DFT results

With DFT-PBEsol, we obtain for the (100) surface of RbNaO (P4/nmm) (4.0 Å film) an electron affinity of 1.22 eV.